First-principles data

[r²SCAN+SOC] Au4Ag3In2 [#12], (001) slab, 8.4 Å thin film: electronic density of states near the Fermi level (within about 0.2 eV) = 0.371 states/eV per atom
[HSE06] stannite Cu2HgSnSe4 [#121], Pb dopant on a Sn site, 1 in every 5 substituted: theoretical largest spacing between adjacent energy levels near the Fermi level = 0.220 eV, theoretical E_LUMO − E_HOMO = 0.141 eV; vs observed: undoped Cu2HgSnSe4 (stannite, I-42m): band gap = 0.17 eV (300 K, direct)
[HSE06] Ca2RhAgN [P4/mmm], neutral Ag vacancy, 30-atom cell, from the pure elements (remark: doubtful: it includes the strain energy of another functional's geometry): formation enthalpy = 0.4 eV
[r²SCAN] BaPd6Sb4 [#187]: lattice parameter a = 7.695 Å, lattice parameter c = 4.365 Å
[HSE06] Mg2Pd [#140], (101) slab, 8.4 Å thin film: theoretical bandgap = 0.0 eV
[LDA] GeSi8C [#8], neutral vacancy on the C sublattice, 60-atom simulation cell: theoretical E_LUMO − E_HOMO = 0.000 eV
[GGA-PBEsol] AgCu2PS4 [#31]: theoretical bandgap = 1.1 eV
[r²SCAN] SrAuP [#187], (11-20) slab, 8.5 Å thin film: CBM depth below vacuum = 3.1 eV